Simulation summary

[PBEsol ΔSCF on HSE06 geometries] layer of (001)-oriented m-HfO2 with an amorphous SiO2 underlayer, Hf atom (bonded to 7 O at 1.94 to 2.65 Å; 0.6 Å into the monoclinic HfO2 from the interface) in a stack (remark: atoms' shifts narrowly missed their lab check; one small model of the interface; the frozen core made Hf's shifts 21% too large in test molecules): Hf 4f BE shift vs. the mean BE inside m-HfO2 = 0.13 eV, initial-state part of the Hf 4f shift (relative to the mean line inside the monoclinic HfO2) = -0.02 eV, final-state (screening) part of the Hf 4f shift (relative to the mean line inside the monoclinic HfO2) = 0.15 eV
[HSE06 ΔSCF on r2SCAN geometries] monoclinic hafnium oxide (P2_1/c), interstitial Hf (Hf_{i}), charge +2, atom: Hf with 7 O at 2.05 to 2.26 Å, 4.2 Å from the defect (remark: such values missed their lab check, which had only other elements; the frozen core may make Hf's shifts 10 to 20% too large): Hf 4f BE shift vs. pristine crystal = 0.40 eV
[r2SCAN ΔSCF] TiN(001)/a-HfO2/TiN(001) MIM structure, Hf atom (bonded to 7 O at 2.08 to 2.83 Å; 2.3 Å from the defect's centre; 3.0 Å into the amorphous HfO2 from the electrode's outer plane) at an O vacancy (4.3 Å into the amorphous HfO2 from the electrode's outer plane) in a stack (remark: atoms' shifts narrowly missed their lab check; one small model of the interface; the stack has a lower, rebuilt form; without the defect, a final state screened by an electron from the metal, up to 1 eV under the poorly screened one; a final state screened by an electron from the metal, up to 1 eV under the poorly screened one; the frozen core made Hf's shifts 21% too large in test molecules): Hf 4f core-level shift (CLS) referenced to the same atom in the defect-free cell = -0.27 eV
[PBEsol ΔSCF on HSE06 geometries] orthorhombic Hf0.5Zr0.5O2(100) film on an amorphous SiO2 substrate, Hf atom (bonded to 7 O at 2.09 to 2.21 Å and 1 H at 2.46 Å; bonded to the added H; 4.0 Å into the orthorhombic Hf0.5Zr0.5O2 from the interface) at interstitial H (charge -1; 3.4 Å into the orthorhombic Hf0.5Zr0.5O2 from the interface) in a stack (remark: atoms' shifts narrowly missed their lab check; one small model of the interface; the alloy is an ordered stand-in; the frozen core made Hf's shifts 21% too large in test molecules): Hf 4f core-level shift (CLS) referenced to the same atom in the defect-free cell = -0.22 eV, Hf 4f initial-state shift referenced to the same atom without the defect = -0.17 eV, final-state (screening) contribution to the Hf 4f binding energy shift relative to the same atom in the defect-free structure = -0.05 eV
[HSE06 ΔSCF] HfO2 on Si(001), Hf atom (bonded to 8 O at 2.00 to 2.73 Å; 2.8 Å from the defect's centre; 2.9 Å into the amorphous HfO2 from the interface) at interstitial H (charge +1; 2.2 Å into the amorphous HfO2 from the interface) in a stack (remark: atoms' shifts narrowly missed their lab check; one small model of the interface; the frozen core made Hf's shifts 21% too large in test molecules): Hf 4f core-level shift (CLS) referenced to the same atom in the defect-free cell = 0.57 eV
[r2SCAN ΔSCF on HSE06 geometries] amorphous HfO2 film on amorphous Al2O3, Hf atom (bonded to 7 O at 2.02 to 2.60 Å; 4.9 Å into the amorphous HfO2 from the interface) in a stack (remark: atoms' shifts narrowly missed their lab check; one small model of the interface; the frozen core made Hf's shifts 21% too large in test molecules): Hf 4f CLS vs. mean BE inside a-HfO2 = -0.20 eV
[PBEsol ΔSCF on HSE06+D3(BJ) geometries] a-HfO2 on monolayer WSe2, Hf atom (bonded to 5 O at 1.96 to 2.18 Å; 1.6 Å into the amorphous HfO2 from the interface) in a stack (remark: atoms' shifts narrowly missed their lab check; one small model of the interface; the frozen core made Hf's shifts 21% too large in test molecules): Hf 4f CLS vs. mean BE inside a-HfO2 = 0.07 eV, initial-state contribution to the Hf 4f core-level shift relative to the mean line inside the amorphous HfO2 = 0.19 eV, electronic relaxation contribution to the Hf 4f BE shift from the average over interior hafnium atoms of the amorphous HfO2 = -0.12 eV
[HSE06 ΔSCF on r2SCAN geometries] ordered Hf0.5Zr0.5O2 (Pc), pair made of C incorporated on the O sublattice and F incorporated on the O sublattice (C_{O}–F_{O}), polar orthorhombic phase, Hf and Zr in alternate (001) planes, charge -1, on the O site with 2 Hf at 2.12 to 2.24 Å and 2 Zr at 2.15 to 2.26 Å and the O site with 2 Zr at 2.03 to 2.16 Å and 1 Hf at 2.13 Å, atom: Hf with 5 O at 2.08 to 2.20 Å, 1 C at 2.15 Å and 1 F at 2.27 Å, 2.1 Å from the defect (remark: such values missed their lab check, which had only other elements; the frozen core may make Hf's shifts 10 to 20% too large): Hf 4f BE shift vs. pristine crystal = -0.85 eV
[PBEsol ΔSCF on HSE06+D3(BJ) geometries] amorphous HfO2 on monolayer WS2, Hf atom (bonded to 6 O at 1.95 to 2.43 Å; 2.0 Å from the defect's centre; 2.2 Å into the amorphous HfO2 from the interface) at an O dangling bond (backed by two Hf) (charge -1; 1.2 Å into the amorphous HfO2 from the interface) in a stack (remark: atoms' shifts narrowly missed their lab check; one small model of the interface; the frozen core made Hf's shifts 21% too large in test molecules): Hf 4f chemical shift from the average binding energy in the bulk-like region of the amorphous HfO2 in the absence of the defect = -0.52 eV, Hf 4f initial-state shift with respect to the average binding energy in the interior of the amorphous HfO2 without the defect = -0.54 eV, Hf 4f binding energy shift arising from final-state effects, relative to the average line inside the amorphous HfO2 in the absence of the defect = 0.02 eV
[PBEsol ΔSCF on HSE06 geometries] amorphous HfO2 film on amorphous InGaZnO4, Hf atom (bonded to 7 O at 2.00 to 2.61 Å; 5.4 Å into the amorphous HfO2 from the interface) in a stack (remark: atoms' shifts narrowly missed their lab check; one small model of the interface; the frozen core made Hf's shifts 21% too large in test molecules): Hf 4f CLS vs. mean BE inside a-HfO2 = -0.02 eV, initial-state contribution to the Hf 4f core-level shift relative to the mean line inside the amorphous HfO2 = -0.04 eV, electronic relaxation contribution to the Hf 4f BE shift from the average over interior hafnium atoms of the amorphous HfO2 = 0.02 eV
[r2SCAN ΔSCF on HSE06+D3(BJ) geometries] a-HfO2 on monolayer MoS2, Hf atom (bonded to 5 O at 1.99 to 2.13 Å; 2.1 Å into the amorphous HfO2 from the interface) in a stack (remark: atoms' shifts narrowly missed their lab check; one small model of the interface; the frozen core made Hf's shifts 21% too large in test molecules): Hf 4f CLS vs. mean BE inside a-HfO2 = -0.38 eV
[HSE06 ΔSCF] amorphous HfO2 on amorphous InGaZn4O7, Hf atom (bonded to 5 O at 1.96 to 2.24 Å; 2.1 Å from the defect's centre; 0.6 Å into the amorphous HfO2 from the interface) at an O vacancy with added NH (charge +4; 0.4 Å into the amorphous InGaZn4O7 from the interface) in a stack (remark: atoms' shifts narrowly missed their lab check; one small model of the interface; includes a wider rearrangement of the stack; atoms move off their sites; the passivant doesn't stay bonded at the defect; the frozen core made Hf's shifts 21% too large in test molecules): Hf 4f chemical shift from the average binding energy in the bulk-like region of the amorphous HfO2 in the absence of the defect = 0.49 eV
[PBEsol ΔSCF on r2SCAN geometries] monoclinic HfO2(010) between Pt(111) electrodes, Hf atom (bonded to 4 O at 1.97 to 2.12 Å and 2 Pt at 2.67 to 3.29 Å; 2.7 Å into the monoclinic HfO2(010) from the electrode's outer plane) in a stack (remark: atoms' shifts narrowly missed their lab check; one small model of the interface; the shift's zero is unsure by a few tenths of an eV; the frozen core made Hf's shifts 21% too large in test molecules): Hf 4f binding energy shift relative to the average in monoclinic HfO2(010) at 3 to 5.5 Å from the metal = -0.22 eV, hafnium 4f chemical shift excluding final-state screening, referred to the average photoemission line in monoclinic-phase HfO2(010) between 3 and 5.5 Å from the metal = 0.26 eV, final-state contribution to the Hf 4f core-level shift relative to the mean line 3 to 5.5 Å from the metal in monoclinic HfO2(010) = -0.48 eV
[r2SCAN ΔSCF] corundum (alumina), pair made of Hf incorporated on the Al sublattice and a H interstitial (Hf_{Al}–H_{i}), charge 0, atom: Hf with 1 H at 1.73 Å and 6 O at 2.01 to 2.18 Å, part of the defect (remark: such values missed their lab check, which had only other elements; the frozen core may make Hf's shifts 10 to 20% too large): Hf 4f XPS chemical shift vs. Hf on the Al site (q = +1) = -1.58 eV, initial-state component of the Hf 4f XPS chemical shift, referenced to hafnium substituting for aluminum in the +1 charge state = -1.40 eV, final-state component of the Hf 4f CLS (vs. Hf_Al with q = +1) = -0.18 eV
[HSE06 ΔSCF on r2SCAN geometries] α-quartz silica, pair made of Hf incorporated on the Si sublattice and a vacant O site (Hf_{Si}–Vac_{O}), charge 0, atom: Hf with 3 O at 1.90 to 1.92 Å, part of the defect (remark: such values missed their lab check, which had only other elements; the frozen core may make Hf's shifts 10 to 20% too large): Hf 4f XPS chemical shift vs. Hf on the Si site (q = 0) = 0.04 eV
[PBEsol ΔSCF on HSE06 geometries] amorphous HfO2 film on amorphous In3GaZn2O8, Hf atom (bonded to 6 O at 1.98 to 2.51 Å; 2.5 Å from the defect's centre; 2.5 Å into the amorphous HfO2 from the interface) at interstitial H (charge +1; 0.2 Å into the amorphous HfO2 from the interface) in a stack (remark: atoms' shifts narrowly missed their lab check; one small model of the interface; the frozen core made Hf's shifts 21% too large in test molecules): Hf 4f chemical shift from the average binding energy in the bulk-like region of the amorphous HfO2 in the absence of the defect = 0.56 eV, Hf 4f initial-state shift with respect to the average binding energy in the interior of the amorphous HfO2 without the defect = 0.57 eV, Hf 4f binding energy shift arising from final-state effects, relative to the average line inside the amorphous HfO2 in the absence of the defect = -0.01 eV